First-principles data

[r2SCAN meta-GGA] amorphous InGaZnO_x (In/Ga/Zn molar ratio 1/2/1), In atom (neighbours O at 2.14, 2.14, 2.17, 2.18 and 2.23 Å; nearest metal Zn at 2.88 Å; 4.31 Å from the defect) at an O vacancy holding one H (charge 0; as H on metal; the missing O was bonded to 2 In, 1 Ga and 1 Zn; nearest metals In at 1.7 Å, Zn at 1.9 Å, Ga at 2.5 Å, In at 2.7 Å and Zn at 3.9 Å) (remark: not checked against measurements; a learned potential made the glass; this method's Ga and In couplings were 30 to 70% too small in two measured radicals; the isotropic part lacks core polarization; this form is never the stable one in HSE06): isotropic ¹¹⁵In hyperfine coupling = 98.5 MHz, principal ¹¹⁵In hyperfine value (smallest in size) = 98.1 MHz, principal ¹¹⁵In hyperfine value (middle in size) = 98.4 MHz, principal ¹¹⁵In hyperfine value (largest in size) = 99.0 MHz
[ωB97M-V//r2SCAN+rVV10] (2×1) Si(100) with H on every dimer atom, one each, etch step (*Si)Si(OH)3 + H2O(g) + NH3(g) → *SiH + NH3(g) + Si(OH)4(g) (H2O breaking the last Si-Si back bond, with NH3 as the proton's relay; once the site has reacted with 2 H2O), 1.18 nm² slab cell (remark: r2SCAN+rVV10 missed its lab check on barriers): activation barrier (from the adsorbed state) = 0.63 eV, transition-state energy (relative to the separated reactants) = -0.29 eV, reverse barrier (from the adsorbed products) = 1.51 eV, overall barrier (largest rise from any state to a later one, desorption included) = 0.71 eV
[r2SCAN+rVV10] amorphous Si3N4, one Ar atom, at one cell's lowest site, centred 2.69 Å from the nearest atom of the undisturbed glass, closest contact Ar to N 2.77 Å (remark: not checked against measurements; a learned potential made the glass): solution energy (from the free gas, negative if bound) = 0.93 eV, zero-point correction to the solution energy = 0.03 eV
[r2SCAN on r2SCAN+rVV10 geometries] bare W(110), surface W atom (bonded to 2 H and 10 W; level with the adsorbate-free surface's top heavy atom) beside reacted PH3 (split into HP (on W) and 2 × H (on W)), coverage 0.88 per nm² (remark: other products may be lower): Bader charge of W (ground state) = 0.24 e, Bader charge of W (with the core hole, counting its charge) = -0.34 e